With PBE0-D3(BJ), we obtain for the gas-phase reaction CoCp(chd) + H2 → CoH(chd) + CpH (chd: 1,3-cyclohexadiene) a magnitude of the transition state's imaginary frequency of 942 cm-1, a H-H distance in the transition state (breaking bond) of 1.290 Å, a Co-C distance in the transition state (breaking bond) of 2.379 Å, a C-H distance in the transition state (forming bond) of 1.387 Å and a Co-H distance in the transition state (forming bond) of 1.479 Å. Calculations on arsenic in an interstitial position in monoclinic hafnia (with the pure elements as reservoirs) with rev-vdW-DF2 with HSE06 band edges (remark: a lower state may be missing; not checked against measurements) yield a formation energy with Fermi level in mid gap of 4.74 eV and a most stable charge with Fermi level in mid gap of 1 e. With ωB97M-V//ωB97X-D3(BJ), we obtain for the gas-phase dissociative electron attachment e⁻ + Rh(Me-amd) → Rh⁻ + Me-amd (Me-amd: N,N'-dimethylacetamidinato) (remark: not checked against measurements; a ground state's spin is unsure; an atom's spin-orbit lowering may be too small) a thermochemical threshold energy at 0 K of 2.01 eV. With DFT (r2SCAN), we obtain for gold (Au) (Fm-3m) (in tension along [111], other stresses relaxed) (remark: past the first instability in r2SCAN) a transverse strain (perpendicular to the load and to [1-10], at 18.8% tensile strain) of -4.5 % and a transverse strain (perpendicular to the load and to [1-10], at 20% tensile strain) of -4.7 %. Calculations on an In atom (bonded to 5 O; 3.38 Å from the defect) at interstitial H (charge -1; as H on metal; nearest metals Zn at 1.6 Å, Zn at 1.7 Å, Zn at 2.4 Å, Zn at 2.6 Å and Zn at 3.1 Å) in In-Zn-O in the amorphous phase (In:Zn at. ratio 1:5) with LAK on r2SCAN geometries (remark: such values missed their lab check, which had only other elements; a learned potential made the glass; usually not the lowest form at this charge) yield a quadrupole coupling C_Q of ¹¹⁵In of -297 MHz. Calculations on the gas-phase dissociative ionization e⁻ + Ni(allyl) → Ni⁺ + allyl + 2 e⁻ with ωB97M-V//ωB97X-D3(BJ) (remark: not checked against measurements; unsure, as CCSD(T) disagrees) yield a thermochemical threshold energy at 0 K of 9.51 eV. Calculations on boron-doped 4H-SiC (P6_3mc) containing 1.3×10²¹ cm⁻³ of substitutional B_Si (2.78% of that sublattice) (periodic array of neutral dopants, site beside 4 C (hexagonal), at the undoped r2SCAN lattice, site symmetry 3m, no spin-orbit coupling) with DFT (r2SCAN) (remark: the same calculation in HSE06 missed its lab check; another form is close in energy, and other methods may prefer it) yield a calculated change in the band gap on doping (between the host-like band edges) of -0.047 eV. With HSE06 on r2SCAN geometries, we obtain for Ge_N at the (0001) I2 stacking fault in gallium(III) nitride (GaN) (P6₃mc) (charge -1) (remark: not checked against measurements) a segregation energy (on the site nearest the fault plane, negative if bound, from the side of the polar fault on which the guest's energy is lower) of -0.044 eV and a segregation energy (on the lowest site near the fault, negative if bound, from the side of the polar fault on which the guest's energy is lower) of -0.067 eV. With hybrid DFT (HSE06), we obtain for interstitial H near the interface of Hf0.5Zr0.5O2/SiO2 on Si(001) (4.8 Å into the amorphous Hf0.5Zr0.5O2 from interface 2, the first interface of SiO2 with Hf0.5Zr0.5O2, bonded to 1 O at charge +1, bonded to 1 Hf + 2 Zr at charge -1) (remark: one site in one model; one charge is only metastable; the H stays a proton, with its electrons on the stack's own atoms; this method missed its lab check) a transition level above valence band of Si (0/-1) of -0.75 eV, a transition level below conduction band of Si (0/-1) of 1.87 eV, a transition level above valence band of amorphous SiO2 (0/-1) of 2.76 eV, a transition level below conduction band of amorphous SiO2 (0/-1) of 4.71 eV, a transition level above valence band of amorphous Hf0.5Zr0.5O2 (0/-1) of 2.46 eV and a transition level below conduction band of amorphous Hf0.5Zr0.5O2 (0/-1) of 2.85 eV. Calculations on the reaction [C5H13O2Si]* + Ru(PhEt)(Et-chd) → [C5H13O2Si]Ru(PhEt)* + Et-chd (Ru(PhEt)(Et-chd) = (1-ethyl-1,4-cyclohexadiene)(ethylbenzene)ruthenium) at a full inhibitor layer of trimethoxy(propyl)silane (bound by Si(nPr)(OMe)3 + H* → SiC5H13O2* + CH4O; 2.8 per nm²) on amorphous SiO₂ surface bearing 4.1 OH groups per nm² (1.45 nm² cell, gas at 10 Pa) with transition-state theory on rev-vdW-DF2//r2SCAN+rVV10 (remark: not checked against measurements; crowded by its periodic images; from a constrained structure, not a true saddle; one patch of a glass that a learned potential made; the constraint may raise the top; the slab has a lower form; the true top may be higher; with estimated vibrations) yield a log10 of the net rate per site in s⁻¹, ignoring competing reactions (150 °C) of -33.3, a log10 of the net rate per site in s⁻¹, ignoring competing reactions (250 °C) of -27.3 and a log10 of the net rate per site in s⁻¹, ignoring competing reactions (350 °C) of -23.3. With rev-vdW-DF2, we obtain for H2 adsorbed on Ru(0001) precovered with 2.5 acac per nm² (1.59 nm² cell, acac: acetylacetonate) a net Bader charge on the adsorbate of -0.06 e, a work function change on adsorption of -0.13 eV and a highest harmonic wavenumber of the adsorbate of 2312 cm-1. Calculations on vanadium (V, which isn't a vacancy) on Al's site in α-Al2O3 (R-3c) (charge +2, atom: O with 1 V at 1.77 Å and 3 Al at 1.93 to 2.13 Å, 1.8 Å from the defect) with r2SCAN ΔSCF (remark: such values missed their lab check) yield a core-level O 1s binding-energy shift (relative to the perfect crystal) of 1.30 eV, an initial-state part of the O 1s shift (relative to the perfect crystal) of 2.44 eV and a final-state (screening) part of the O 1s shift (relative to the perfect crystal) of -1.14 eV. With r2SCAN+rVV10//rev-vdW-DF2, we obtain for the reaction Sc(CH3C(O)CHC(CH2)O)* → Sc* + CH3C(O)CHC(CH2)O* on Al/Sc-terminated Al3Sc(111) (remark: the same calculation in rev-vdW-DF2 missed its lab check; the saddle has no imaginary mode on a rigid slab; DFT didn't follow the whole path) an activation barrier from the adsorbed reactant of 2.03 eV. Calculations on a random atom in amorphous In-Ga-Zn oxide (In:Ga:Zn = 10:1:1) (defect-free) with r2SCAN ΔSCF (remark: not checked against measurements; a learned potential made the glass) yield a core-level O 1s binding-energy shift (relative to its element's mean in the defect-free film, mean over the 5 sites where it's bonded to 3 In and 1 Ga) of 0.16 eV, a core-level O 1s binding-energy shift (relative to its element's mean in the defect-free film, mean over the 4 sites where it's bonded to 3 In and 1 Zn) of 0.27 eV, a core-level O 1s binding-energy shift (relative to its element's mean in the defect-free film, mean over the 8 sites where it's bonded to 4 In) of -0.01 eV, a core-level Zn 2p binding-energy shift (relative to its element's mean in the defect-free film, mean over 8 sites) of 0.01 eV, a core-level Zn 2p binding-energy shift (relative to its element's mean in the defect-free film, lowest of 8 sites) of -0.22 eV and a core-level Zn 2p binding-energy shift (relative to its element's mean in the defect-free film, highest of 8 sites) of 0.42 eV. With DFT (r2SCAN), we obtain for vacancy-mediated ruthenium diffusion in tungsten carbide (WC) (P-6m2) (on C's site, paired with a vacancy of C) a Bader charge of Ru (at the transition state) of -0.84 e, a magnetic moment of Ru (at the transition state) of 0.01 μB, a relaxation volume (at the transition state) of 15.0 Å³, a shortest Ru-C distance (at the transition state) of 2.19 Å and a shortest Ru-W distance (at the transition state) of 2.29 Å. With r2SCAN+rVV10, we obtain for coherently strained Au on Al(110) a biaxial misfit strain (positive if stretched) (against its own fcc (110)) of -2.7 %.